Simulation summary

According to HSE06, Lu on Hf's site next to Sn on Hf's site in monoclinic HfO2 (P21/c) (charge +1, spin 1, about C1 symmetry, nucleus: Lu with 7 O at 2.19 to 2.38 Å, part of the defect, 2.23 Å from the atom with the most spin) (remark: the isotropic part lacks core polarization) has a smallest in absolute value of the three ¹⁷⁵Lu principal hyperfine couplings of -0.57 MHz, a principal ¹⁷⁵Lu hyperfine value (middle in size) of -2.92 MHz and a principal ¹⁷⁵Lu hyperfine value (largest in size) of 19.1 MHz.